a free-standing (100) film of 6 cation layers cut from polar orthorhombic (Pca21) Hf0.5Zr0.5O2, polar axis c, Hf and Zr in alternate planes, 1×2 cell, bare, doped with 1 Sr for Hf and 1 O vacancy per 51 Å² cell, dopants in the middle layers by PBEsol on r2SCAN+rVV10 geometries (remark: not checked against measurements) → E_sol (from rock-salt SrO, releasing m-HfO₂) 1.067 eV per Sr
freestanding (100)-oriented ZrO₂ thin film 6 cation layers thick, cut from the ferroelectric orthorhombic Pca2_1 phase, c as the polar axis, adsorbate-free 1×2 supercell of area 51 Å² containing 1 Sr_Zr and 1 V_O, dopants in the second cation layer from the surface by r2SCAN+rVV10 (remark: not checked against measurements; includes a move of the O vacancy to the surface) → E_sol (from rock-salt SrO, releasing m-ZrO₂) 0.682 eV per Sr, doping-induced change in the vacuum level difference (dopant-side surface minus opposite surface) -0.20 eV